Crystal & System & Functional & Remark & Initial-state O 1s core-level shift (CLS) from the mean O binding energy in the defect-free film [eV] & Initial-state oxygen 1s core-electron binding energy minus that of the same atom without the defect [eV] \\
\hline
amorphous 2:1:1 indium-gallium-zinc oxide & O atom (bonded to 2 In and 2 Ga; 2.38 Å from the defect) at an O vacancy holding one H (charge -1; as H on metal; the missing O was bonded to 1 In, 1 Ga and 1 Zn; nearest metals Zn at 1.5 Å, Ga at 1.8 Å, In at 2.0 Å, Ga at 2.7 Å and Zn at 3.5 Å) & DFT-r2SCAN & not checked against measurements; a learned potential made the glass; the structure isn't a minimum in HSE06; it may ionize in a larger cell; metals trap two of the electrons, and in HSE06 such forms are almost never as stable as charge +1; without the cell's charged background, about 0.2 eV higher per unit of positive charge; with the core hole its sign may differ & -0.63 & -0.52 \\
amorphous In2O3 & O atom (bonded to 3 In; to 4 In without the defect; 3.04 Å from the defect) at interstitial H (charge -1; as a hydroxyl; nearest metals In at 2.6 Å, In at 2.7 Å, In at 2.7 Å, In at 2.7 Å and In at 2.9 Å) & DFT-r2SCAN & not checked against measurements; a learned potential made the glass; it may ionize in a larger cell; metals trap two of the electrons, and in HSE06 such forms are almost never as stable as charge +1; without the cell's charged background, about 0.2 eV higher per unit of positive charge; with the core hole its sign may differ & -0.68 & -0.27 \\
amorphous Ga-Zn-O with Ga:Zn = 1:5 & O atom (bonded to 4 Zn; 3.07 Å from the defect) at interstitial H (charge -1; as H on metal; nearest metals Zn at 1.7 Å, Zn at 1.8 Å, Zn at 2.8 Å, Zn at 3.3 Å and Zn at 3.4 Å) & DFT-r2SCAN & not checked against measurements; a learned potential made the glass; usually not the lowest form at this charge; without the cell's charged background, about 0.2 eV higher per unit of positive charge; with the core hole its sign may differ & -0.42 & 0.03 \\
amorphous 5:1:6 indium-gallium-zinc oxide & O atom (bonded to 2 In, 1 Ga and 1 Zn; 3.28 Å from the defect) at an O vacancy (charge 0; the missing O was bonded to 2 In and 2 Zn; nearest metals In at 1.6 Å, In at 1.9 Å, Zn at 2.3 Å, Zn at 2.7 Å and Zn at 2.9 Å) & DFT-r2SCAN & not checked against measurements; a learned potential made the glass; with the core hole its sign may differ & -0.06 & -0.17 \\
amorphous In-Ga-O with In:Ga = 2:1 & O atom (bonded to 3 In and 1 Ga; 2.96 Å from the defect) at an O vacancy holding one H (charge +1; as H on metal; the missing O was bonded to 4 In; nearest metals In at 2.0 Å, In at 2.2 Å, In at 2.3 Å, In at 2.6 Å and In at 3.6 Å) & DFT-r2SCAN & not checked against measurements; a learned potential made the glass; without the cell's charged background, about 0.2 eV higher per unit of positive charge; with the core hole its sign may differ & 0.12 & 0.03 \\
amorphous In-Zn-O with In:Zn = 1:1 & O atom (bonded to 3 In and 1 Zn; 2.67 Å from the defect) at an O vacancy with one H 2.0 Å away (charge -1; as H on metal; the missing O was bonded to 1 In and 3 Zn; the metals nearest to the vacant site are In at 1.6 Å, Zn at 1.9 Å, Zn at 2.1 Å, Zn at 2.6 Å and Zn at 3.3 Å) & DFT-r2SCAN & not checked against measurements; a learned potential made the glass; it may ionize in a larger cell; metals trap two of the electrons, and in HSE06 such forms are almost never as stable as charge +1; without the cell's charged background, about 0.2 eV higher per unit of positive charge; with the core hole its sign may differ & 0.21 & -0.14 \\
a-Ga2O3 & O atom (bonded to 3 Ga; 2.93 Å from the defect) at an O vacancy (charge 0; the missing O was bonded to 3 Ga; nearest metals Ga at 1.4 Å, Ga at 1.6 Å, Ga at 2.3 Å, Ga at 3.1 Å and Ga at 3.6 Å) & DFT-r2SCAN & not checked against measurements; a learned potential made the glass; with the core hole its sign may differ & -0.09 & 0.15 \\
amorphous In-Zn-O with In:Zn = 2:1 & O atom (bonded to 3 In and 1 Zn; 3.81 Å from the defect) at interstitial H (charge -1; as a hydroxyl; nearest metals In at 2.4 Å, In at 2.7 Å, In at 2.7 Å, In at 3.3 Å and In at 3.4 Å) & DFT-r2SCAN & not checked against measurements; a learned potential made the glass; it may ionize in a larger cell; metals trap two of the electrons, and in HSE06 such forms are almost never as stable as charge +1; without the cell's charged background, about 0.2 eV higher per unit of positive charge; with the core hole its sign may differ & 0.32 & -0.12 \\
amorphous In-Ga-O with In:Ga = 1:5 & O atom (bonded to 3 Ga; 3.64 Å from the defect) at an O vacancy with one H 4.1 Å away (charge +1; as H on metal; the missing O was bonded to 3 Ga; the metals nearest to the vacant site are Ga at 2.2 Å, Ga at 2.6 Å, Ga at 2.9 Å, Ga at 3.1 Å and Ga at 3.1 Å) & DFT-r2SCAN & not checked against measurements; a learned potential made the glass; without the cell's charged background, about 0.2 eV higher per unit of positive charge; with the core hole its sign may differ & 0.54 & 0.02 \\
amorphous Ga-Zn-O with Ga:Zn = 5:1 & O atom (bonded to 2 Ga and 1 Zn; 3.43 Å from the defect) at an O vacancy holding one H (charge +1; as H on metal; the missing O was bonded to 3 Ga; nearest metals Ga at 1.8 Å, Ga at 1.8 Å, Ga at 2.0 Å, Zn at 2.9 Å and Ga at 3.0 Å) & DFT-r2SCAN & not checked against measurements; a learned potential made the glass; without the cell's charged background, about 0.2 eV higher per unit of positive charge; with the core hole its sign may differ & 0.35 & -0.12 \\
amorphous 2:3:1 indium-gallium-zinc oxide & O atom (of a hydroxyl; neighbours Ga at 1.89 Å (which has 4 O), In at 2.14 Å (4 O); H at 0.990 Å; 0.99 Å from the defect) at an O vacancy holding two H (charge +2; as one H on metal and a hydroxyl; the missing O was bonded to 1 In and 2 Ga; nearest metals Ga at 1.8 Å, In at 2.2 Å, Ga at 2.5 Å, Ga at 3.4 Å and Ga at 3.8 Å) & DFT-r2SCAN & not checked against measurements; a learned potential made the glass; without the cell's charged background, about 0.2 eV higher per unit of positive charge; with the core hole its sign may differ & 0.83 & 1.44 \\
amorphous 1:4:1 indium-gallium-zinc oxide & O atom (bonded to 1 In, 1 Ga and 1 Zn; 2.64 Å from the defect) at an O vacancy holding two H (charge 0; as two H on metals; the missing O was bonded to 1 In, 1 Ga and 2 Zn; nearest metals Zn at 1.9 Å, Zn at 2.0 Å, In at 2.2 Å, Ga at 2.3 Å and Ga at 3.6 Å) & DFT-r2SCAN & not checked against measurements; a learned potential made the glass; includes a lasting rearrangement of the glass; with the core hole its sign may differ & -0.25 & -0.28 \\
amorphous 3:2:1 indium-gallium-zinc oxide & O atom (bonded to 2 In, 1 Ga and 1 Zn; 3.70 Å from the defect) at interstitial H (charge +1; as a hydroxyl; nearest metals Ga at 2.4 Å, In at 2.6 Å, Ga at 2.7 Å, Ga at 2.7 Å and In at 3.2 Å) & DFT-r2SCAN & not checked against measurements; a learned potential made the glass; without the cell's charged background, about 0.2 eV higher per unit of positive charge; with the core hole its sign may differ & 0.34 & 0.33 \\
amorphous In-Zn-O with In:Zn = 1:5 & O atom (bonded to 1 In and 3 Zn; 3.80 Å from the defect) at interstitial H (charge -1; as a hydroxyl; nearest metals Zn at 2.4 Å, Zn at 2.6 Å, Zn at 2.7 Å, Zn at 2.9 Å and Zn at 3.0 Å) & DFT-r2SCAN & not checked against measurements; a learned potential made the glass; it may ionize in a larger cell; metals trap two of the electrons, and in HSE06 such forms are almost never as stable as charge +1; without the cell's charged background, about 0.2 eV higher per unit of positive charge; with the core hole its sign may differ & -0.03 & 0.10 \\
amorphous 2:1:2 indium-gallium-zinc oxide & O atom (bonded to 2 In and 2 Ga; 3.41 Å from the defect) at interstitial H (charge +1; as a hydroxyl; nearest metals Zn at 2.5 Å, Zn at 2.5 Å, Ga at 2.5 Å, In at 2.7 Å and In at 3.2 Å) & DFT-r2SCAN & not checked against measurements; a learned potential made the glass; without the cell's charged background, about 0.2 eV higher per unit of positive charge; with the core hole its sign may differ & 0.17 & -0.01 \\
amorphous 10:1:1 indium-gallium-zinc oxide & O atom (bonded to 3 In; 3.02 Å from the defect) at an O vacancy (charge +2; the missing O was bonded to 3 In; nearest metals In at 1.8 Å, In at 2.4 Å, In at 2.5 Å, In at 3.2 Å and In at 3.3 Å) & DFT-r2SCAN & not checked against measurements; a learned potential made the glass; without the cell's charged background, about 0.2 eV higher per unit of positive charge; with the core hole its sign may differ & 0.06 & 0.00 \\
amorphous Ga-Zn-O with Ga:Zn = 2:1 & O atom (bonded to 1 Ga and 3 Zn; 3.39 Å from the defect) at an O vacancy (charge +2; the missing O was bonded to 2 Ga and 2 Zn; nearest metals Ga at 2.1 Å, Ga at 2.3 Å, Zn at 2.4 Å, Zn at 2.7 Å and Ga at 3.6 Å) & DFT-r2SCAN & not checked against measurements; a learned potential made the glass; without the cell's charged background, about 0.2 eV higher per unit of positive charge; with the core hole its sign may differ & 0.33 & 0.20 \\
amorphous 2:1:3 indium-gallium-zinc oxide & O atom (bonded to 1 In, 1 Ga and 1 Zn; 2.86 Å from the defect) at an O vacancy (charge 0; the missing O was bonded to 1 Ga and 2 Zn; nearest metals Ga at 1.4 Å, Zn at 1.5 Å, Zn at 2.1 Å, Zn at 3.1 Å and In at 3.5 Å) & DFT-r2SCAN & not checked against measurements; a learned potential made the glass; with the core hole its sign may differ & -0.29 & -0.01 \\
a-InGaZnO4 (cooling rate 3 K/ps) & O atom (bonded to 1 In and 2 Ga; 2.87 Å from the defect) at an O vacancy (charge +2; the missing O was bonded to 1 In and 1 Ga; nearest metals In at 2.3 Å, Zn at 2.9 Å, Ga at 3.1 Å, In at 3.2 Å and In at 3.3 Å) & DFT-r2SCAN & not checked against measurements; a learned potential made the glass; includes a lasting rearrangement of the glass; without the cell's charged background, about 0.2 eV higher per unit of positive charge; with the core hole its sign may differ & 0.01 & 0.18 \\
amorphous 1:1:2 indium-gallium-zinc oxide & O atom (bonded to 2 In and 2 Ga; 3.94 Å from the defect) at an O vacancy with one H 2.1 Å away (charge -1; as H on metal; the missing O was bonded to 2 Ga and 1 Zn; the metals nearest to the vacant site are Ga at 1.4 Å, Ga at 1.4 Å, Zn at 2.1 Å, In at 3.1 Å and Zn at 3.1 Å) & DFT-r2SCAN & not checked against measurements; a learned potential made the glass; metals trap two of the electrons, and in HSE06 such forms are almost never as stable as charge +1; without the cell's charged background, about 0.2 eV higher per unit of positive charge; with the core hole its sign may differ & 0.29 & -0.05 \\
amorphous In-Zn oxide (In:Zn = 1:3) & O atom (bonded to 4 Zn; 3.81 Å from the defect) at interstitial H (charge +1; as a hydroxyl; nearest metals Zn at 2.4 Å, Zn at 2.4 Å, Zn at 2.6 Å, Zn at 2.6 Å and In at 2.6 Å) & DFT-r2SCAN & not checked against measurements; a learned potential made the glass; without the cell's charged background, about 0.2 eV higher per unit of positive charge; with the core hole its sign may differ & 0.47 & 0.36 \\
amorphous 3:1:2 indium-gallium-zinc oxide & O atom (bonded to 2 In, 1 Ga and 1 Zn; 3.21 Å from the defect) at interstitial H (charge -1; as a hydroxyl; nearest metals Zn at 2.6 Å, In at 2.8 Å, Ga at 2.8 Å, In at 2.8 Å and Zn at 2.9 Å) & DFT-r2SCAN & not checked against measurements; a learned potential made the glass; it may ionize in a larger cell; metals trap two of the electrons, and in HSE06 such forms are almost never as stable as charge +1; without the cell's charged background, about 0.2 eV higher per unit of positive charge; with the core hole its sign may differ & -0.34 & -0.17 \\
amorphous 3:1:1 indium-gallium-zinc oxide & O atom (of a hydroxyl; neighbours In at 2.17 Å (which has 6 O), In at 2.23 Å (5 O); H at 0.986 Å; 0.99 Å from the defect) at interstitial H (charge -1; as a hydroxyl; nearest metals In at 2.7 Å, In at 2.7 Å, In at 2.7 Å, In at 2.8 Å and Ga at 3.1 Å) & DFT-r2SCAN & not checked against measurements; a learned potential made the glass; metals trap two of the electrons, and in HSE06 such forms are almost never as stable as charge +1; includes a lasting rearrangement of the glass; without the cell's charged background, about 0.2 eV higher per unit of positive charge; with the core hole its sign may differ & 0.24 & 0.99 \\
amorphous In-Zn-O with In:Zn = 5:1 & O atom (of a hydroxyl; neighbours Zn at 2.09 Å (which has 4 O), In at 2.19 Å (5 O), In at 2.28 Å (5 O); H at 1.016 Å; 1.02 Å from the defect) at interstitial H (charge -1; as a hydroxyl; nearest metals Zn at 2.5 Å, In at 2.7 Å, In at 2.9 Å, In at 2.9 Å and In at 3.1 Å) & DFT-r2SCAN & not checked against measurements; a learned potential made the glass; it may ionize in a larger cell; metals trap two of the electrons, and in HSE06 such forms are almost never as stable as charge +1; includes a lasting rearrangement of the glass; without the cell's charged background, about 0.2 eV higher per unit of positive charge; with the core hole its sign may differ & 0.71 & 0.22 \\